We ran r2SCAN on AlN (P63mc) (wurtzite phase, (10-10) biaxial tension, equal in-plane strains, zero stress normal to the plane) and found that its strain energy (at 0.8% biaxial strain) is 1.7 meV/atom, its strain energy (at 2% biaxial strain) is 10.9 meV/atom, its strain energy (at 4% biaxial strain) is 42.7 meV/atom, its strain energy (at 6% biaxial strain) is 93.6 meV/atom, its strain energy (at 8% biaxial strain) is 161.5 meV/atom and its strain energy (at 10% biaxial strain) is 244.1 meV/atom. When the gas-phase reaction Mn(MeCp)(CO)3 + H2O → Mn(OH)(CO)3 + MeCpH is calculated with transition-state theory on ωB97M(2)//PBE0-D3(BJ) (remark: not checked against measurements; the saddle lies below the separated products; far from the other functionals; the barrier from the reactants' complex may be much higher), the log10 of the rate per molecule in s⁻¹ under 100 Pa of the co-reactant (200 °C) is -24.9, the log10 of the rate per molecule in s⁻¹ under 100 Pa of the co-reactant (300 °C) is -20.1 and the log10 of the rate per molecule in s⁻¹ under 100 Pa of the co-reactant (400 °C) is -16.7. When SiH(CH3)3 adsorbed on Ir(111) precovered with 7.8 CH3 per nm² (1.03 nm² cell) is calculated with optB88-vdW//rev-vdW-DF2 (remark: the same calculation in rev-vdW-DF2 missed its lab check on clean surfaces; it may split as it lands), the change in adsorption energy from the clean surface (positive if weaker) is 0.11 eV. We ran HSE06 on r2SCAN geometries on an O atom (bonded to 2 In and 2 Zn at 1.94 to 2.33 Å) in amorphous In-Ga-Zn-O (In:Ga:Zn = 2:1:2) (pristine, quenched model 4) (remark: such values missed their lab check; a learned potential made the glass) and found that its quadrupole coupling C_Q of ¹⁷O is 3.47 MHz. When an O atom (bonded to 3 In at 2.04 to 2.14 Å) in amorphous In-Zn-O with In:Zn = 5:1 (pristine, quenched model 1) is calculated with HSE06 on r2SCAN geometries (remark: such values missed their lab check; a learned potential made the glass), the quadrupole coupling C_Q of ¹⁷O is 4.99 MHz. When the aqueous cleavage of the Si-O bond of Si(OSiH3)(OH)2-OSiH3 (a cluster model of SiO2) by water (helped by NH4⁺) (with 3 extra explicit water molecules and 1 M etchant, via an associative route) is calculated with r2SCAN-D4/SMD//B3LYP-D4 (remark: this method missed its lab check), the Gibbs energy of the product complex relative to the separated reactants (25 °C) is 28.7 kJ/mol. We ran harmonic transition-state theory on rev-vdW-DF2 on the reaction AlH(Cp)* → Al(Cp)* + H* on Al/Ir-terminated IrAl(110) (remark: this method missed its lab check on barriers; DFT didn't follow the whole path) and found that its log10 of the forward rate constant in s⁻¹ (200 °C) is 6.4, its log10 of the forward rate constant in s⁻¹ (300 °C) is 7.6, its log10 of the forward rate constant in s⁻¹ (400 °C) is 8.4 and its log10 of the backward rate constant in s⁻¹ (300 °C, per site at unit coverages) is 2.1. When near-interfacial H_i defect in an a-HfO2/a-In3GaZn2O8 stack (depth 2.9 Å from interface 2 into amorphous HfO2, bonded to 1 O (charge +1), to 2 Hf + 1 Zn (charge -1), E_F at VBM(a-In3GaZn2O8), relative to gas-phase H2 molecules) is calculated with HISS (remark: one site in one model; its depth differs with its charge; not checked against measurements), the formation energy (charge -1) is 4.73 eV.